First-principles data

formula  space group  method  result  measured
SrMgGa3  I-4m2, #119  r2SCAN  width of the spectral range with hyperbolic behavior 0.00 eV; C* (CIE L*C*h) 1; CIELAB lightness 81; a* (+ red, − green) -1; b* (yellowness/blueness) 0.00; minimum plasma energy over polarizations 3.51 eV  -
ZnV2MoO9  P4/n  r2SCAN  ion-clamped dielectric constant 4.52; frequency of the lowest-lying optical mode 48 cm⁻¹; highest zone-centre vibrational frequency including the LO shift 1054 cm⁻¹; maximum principal refractive index n_max 2.24; largest principal value of Z*(V) 8.25 e  -
LuSb2O4Cl  R-3m, #166  HSE06  theoretical direct band gap 3.33 eV  -
Bi2NbO4(AsO4)  I-4  r2SCAN+rVV10  magnetization M 0.00 Bohr magnetons per atom  -
BaTb2O4  Pnma, #62  r2SCAN  density 7.81 g/cm3; energy relative to the most stable decomposition products -30 meV per atom  -
VMnRu2  Fm-3m, #225  r2SCAN  density 9.53 g/cm3; cohesive energy E_c 5.41 eV/atom; electronic density of states at the Fermi level N(E_F) 0.616 per eV per atom  -
ordered In0.5Ga0.5Te  R3m, #160  HSE06+D3  volume 31.1 A^3/atom  -
hexagonal YAlO3  P63/mmc  r2SCAN  ΔE_f -3.52 eV/atom  YAlO3 (perovskite, Pnma): formation enthalpy = -1813.4 kJ/mol (298 K)
BaSi8  R-3m  r2SCAN  density 2.98 g/cm3; energy relative to the most stable decomposition products 86 meV per atom; cohesive energy E_c 4.44 eV/atom; electronic density of states at the Fermi level N(E_F) 0.13 per eV per atom  -
LiUO2(BO3)  P-1, #2  r2SCAN+rVV10  density 5.39 g/cm3; energy relative to the most stable decomposition products 44 meV per atom; cohesive energy E_c 6.41 eV/atom  -
costibite cobalt sulfoantimonide  -  PBE  magnetization M 0.00 Bohr magnetons per atom  -
AsTeI  R3m, #160  HSE06+D3  static dielectric constant 37.7  -